Computed values

trigonal Ba3 Nb2 O12 Sr1 Zr2 (P-3) by HSE06 -> calculated smallest valence-to-conduction band separation at the same k-point 2.08 eV
orthorhombic Ga2 Sc1 Y1 (Cmcm) by r2SCAN -> mass per unit volume 5.19 g/cc, energy above the convex hull of competing phases 113 meV atom⁻¹, cohesive energy 4.08 eV per atom, density of states at the Fermi energy 0.61 per eV per atom
triclinic As7 Be8 Eu1 Na7 O32 Si1 (P1) by r2SCAN -> formation energy -2.21 eV per atom
CaGdPt2 (P4/mmm), (001) surface by r2SCAN -> E_vac − EF 2.06 eV
orthorhombic Al3 Ni1 O10 Si2 (Pca2_1) by r2SCAN -> bulk modulus B0 159 GPa
(001) monoclinic C4 Hf3 Sc1 surface (P2_1/m) by r2SCAN -> surface energy γ 1.66 J/m2
trigonal S14 Se11 W8 (P-3), neutral vacant W site by r²SCAN+rVV10 -> change in total supercell magnetisation on introducing a vacancy 0.00 Bohr magnetons
monoclinic I1 In1 Te1 (P2_1/c) by r²SCAN+rVV10 -> modulus of rigidity 7 GPa, elastic modulus 18 GPa
ScTiNb2C3N (R3m), (10-116) surface by RPBE -> energy of oxygen adsorption with the revised Perdew–Burke–Ernzerhof (RPBE) functional -0.20 eV
anilite Cu7S4 by r2SCAN -> formation energy -0.24 eV per atom
orthorhombic CBTS (I222) by an optimally tuned hybrid (PBE-based) -> tuned fraction of short-range exact exchange 28.5 %, Wannier function spread (tuning orbital) 0.63 Å²
orthorhombic Pb1 Se4 Sr3 (Cmcm) by r²SCAN+rVV10 -> volume 29.9 Å^3/atom